DFT results

PET-OMat-S (machine-learned potential) predicts that IrPtSi<sub>2</sub> (Pmc2<sub>1</sub>) has a shear modulus (Hill average) of 84.25 GPa, a Young's modulus (Hill average) of 221.1 GPa, a Poisson's ratio (Hill average) of 0.312, a longitudinal speed of sound in a polycrystal of 4.995 km/s, a transverse speed of sound in a polycrystal of 2.611 km/s and an elastic Debye temperature of 353.4 K.
PET-OMAD-S+D3(BJ) (machine-learned potential) gives ordered In<sub>0.4</sub>Ga<sub>0.4</sub>Al<sub>0.2</sub>Sb (Imm2) a shear modulus (Hill average) of 22.83 GPa, a Young's modulus (Hill average) of 59.40 GPa, a Poisson's ratio (Hill average) of 0.301, a Vickers hardness (empirical estimate) of 3.447 GPa, a longitudinal speed of sound in a polycrystal of 3.787 km/s and a transverse speed of sound in a polycrystal of 2.021 km/s.
DFT (PBEsol) predicts that ordered Sc<sub>0.2</sub>In<sub>0.8</sub>N (I-4m2) has a shear modulus (Hill average) of 49.13 GPa, a Young's modulus (Hill average) of 131.7 GPa, an elastic constant C11 of 228.2 GPa, an elastic constant C12 of 69.60 GPa and an elastic constant C13 of 119.2 GPa.
EAM (force field) predicts that Pd<sub>2</sub>Ta<sub>5</sub> (I4/mmm) has a shear modulus (Hill average) of 56.46 GPa, a Young's modulus (Hill average) of 153.2 GPa, an elastic constant C11 of 224.1 GPa, an elastic constant C12 of 158.2 GPa, an elastic constant C13 of 156.5 GPa and an elastic constant C33 of 213.8 GPa.
MACE-MPA-0 (machine-learned potential) predicts that ordered CdSn<sub>0.5</sub>Si<sub>0.5</sub>P<sub>2</sub> (I-42m) has a shear modulus (Hill average) of 26.31 GPa, a Young's modulus (Hill average) of 69.98 GPa, an elastic constant C11 of 90.09 GPa, an elastic constant C12 of 50.55 GPa, an elastic constant C13 of 59.08 GPa and an elastic constant C33 of 103.4 GPa.
DFT (PBEsol) predicts that Hg<sub>7</sub>S<sub>5</sub>Te<sub>2</sub> (R3m) has a shear modulus (Hill average) of 13.79 GPa, a Young's modulus (Hill average) of 38.04 GPa, an elastic constant C11 of 75.81 GPa, an elastic constant C12 of 41.91 GPa, an elastic constant C13 of 37.70 GPa and an elastic constant C33 of 85.74 GPa.
MACE-MPA-0 (machine-learned potential) predicts that Mg<sub>6</sub>SSe<sub>2</sub>Te<sub>3</sub> (Pm) has a shear modulus (Hill average) of 15.76 GPa, a Young's modulus (Hill average) of 42.19 GPa, a highest zone-centre vibration of the computed cell of 309.9 cm⁻¹, a Poisson's ratio (Hill average) of 0.338, a longitudinal speed of sound in a polycrystal of 4.397 km/s and a transverse speed of sound in a polycrystal of 2.175 km/s.
GFN1-xTB (tight binding) gives AlIn<sub>5</sub>P<sub>6</sub> (P3m1) a shear modulus (Hill average) of 26.08 GPa, a Young's modulus (Hill average) of 69.36 GPa, an elastic constant C11 of 103.5 GPa, an elastic constant C12 of 51.22 GPa, an elastic constant C13 of 43.08 GPa and an elastic constant C33 of 130.3 GPa.
PET-OMAD-S (machine-learned potential) predicts that CHf<sub>3</sub>N<sub>2</sub> (Immm) has a shear modulus (Hill average) of 168.4 GPa, a Young's modulus (Hill average) of 413.1 GPa, a Poisson's ratio (Hill average) of 0.227, a longitudinal speed of sound in a polycrystal of 5.906 km/s, a transverse speed of sound in a polycrystal of 3.510 km/s and an elastic Debye temperature of 510.4 K.
DFT (PBEsol) predicts that In2GaNAs2 (I-4m2) has a shear modulus (Hill average) of 33.99 GPa, a Young's modulus (Hill average) of 89.06 GPa, an elastic constant C11 of 131.8 GPa, an elastic constant C12 of 44.38 GPa, an elastic constant C13 of 62.31 GPa and an elastic constant C33 of 102.5 GPa.
MACE-MPA-0 (machine-learned potential) predicts that ScPd4InGa2 (P4/mmm) has a shear modulus (Hill average) of 18.32 GPa, a Young's modulus (Hill average) of 52.37 GPa, an elastic constant C11 of 161.6 GPa, an elastic constant C12 of 90.71 GPa, an elastic constant C13 of 116.8 GPa and an elastic constant C33 of 136.0 GPa.
PET-MAD-S 1.6 (machine-learned potential) predicts that ordered Cd<sub>0.6</sub>Zn<sub>0.4</sub>S<sub>0.2</sub>Te<sub>0.8</sub> (Cm) has a shear modulus (Hill average) of 17.43 GPa, a Young's modulus (Hill average) of 46.23 GPa, a Poisson's ratio (Hill average) of 0.326, a longitudinal speed of sound in a polycrystal of 3.491 km/s, a transverse speed of sound in a polycrystal of 1.773 km/s and an elastic Debye temperature of 189.8 K.
rVV10 gives Ga2TeSe (Pm) a shear modulus (Hill average) of 15.23 GPa, a Young's modulus (Hill average) of 38.67 GPa, a highest zone-centre vibration of the computed cell of 273.2 cm⁻¹, an energy of mixing from GaSe and GaTe in the R3m structure of 12.41 meV/atom and a Poisson's ratio (Hill average) of 0.269.
PET-OMat-S (machine-learned potential) predicts that ordered MgCdSnSe<sub>2.5</sub>S<sub>0.5</sub> (Cm) has a shear modulus (Hill average) of 24.28 GPa, a Young's modulus (Hill average) of 63.45 GPa, a highest zone-centre vibration of the computed cell of 240.0 cm⁻¹, an energy of mixing from MgCdSnS3 and MgCdSnSe3 in the P3m1 structure of 1.387 meV/atom, a Poisson's ratio (Hill average) of 0.307 and a longitudinal speed of sound in a polycrystal of 3.997 km/s.
SevenNet-0 (machine-learned potential) predicts that HfN<sub>2</sub>Nb (P-3m1) has a shear modulus (Hill average) of 103.1 GPa, a Young's modulus (Hill average) of 277.4 GPa, an elastic constant C11 of 400.8 GPa, an elastic constant C12 of 240.0 GPa, an elastic constant C13 of 226.3 GPa and an elastic constant C33 of 512.0 GPa.
SevenNet-l3i5 (machine-learned potential) predicts that BNaS<sub>4</sub>Si (I-4) has a shear modulus (Hill average) of 18.42 GPa, a Young's modulus (Hill average) of 48.18 GPa, an elastic constant C11 of 75.30 GPa, an elastic constant C12 of 26.24 GPa, an elastic constant C13 of 30.88 GPa and an elastic constant C33 of 53.34 GPa.